Calculations on thermal atomic layer deposition of rhodium from [Rh(acac)(cod)] and Al(CH3)3 on the Rh(211) surface (doses: 10 Pa for 2 s then 100 Pa for 10 s, with 5 s purges, acac: acetylacetonate, cod: 1,5-cyclooctadiene) with a mean-field microkinetic model on rev-vdW-DF2 (worse than guessing on published processes) (remark: this model missed its lab check; every site acts as a step edge in the model; the precursor already loosens a ligand as it lands; the model has no sink for the precursor's carbon, so any that stays limits growth; no growth of Rh, with solid C favoured; that may be false, as this functional puts deposition too far uphill) yield a net Rh loading per cycle at T = 100 °C of 0.00 atoms/nm², a net Rh loading per cycle at T = 200 °C of 0.00 atoms/nm², a net Rh loading per cycle at T = 300 °C of 0.00 atoms/nm² and a net Rh loading per cycle at T = 400 °C of 0.00 atoms/nm².